Computed values

1. NaCl-type SrSe, +3% isotropic strain within the (001) plane: WC elastic strain energy 17.56 meV per atom, average in-plane stress (tensile positive) 2.891 GPa
2. fcc Al, +0.75% isotropic strain within the (001) plane: EAM (force field) elastic strain energy 0.632 meV per atom, average in-plane stress (tensile positive) 0.811 GPa
3. graphite (C) (P63/mmc), (0001) in-plane biaxial strain of +2.4%, no out-of-plane cell relaxation: PBE+D2 elastic strain energy 36.64 meV per atom, average in-plane stress (tensile positive) 27.35 GPa
4. Ge5Si (P3m1), +1.5% isotropic strain within the (11-20) plane: Tersoff (force field) elastic strain energy 5.460 meV per atom, average in-plane stress (tensile positive) 2.565 GPa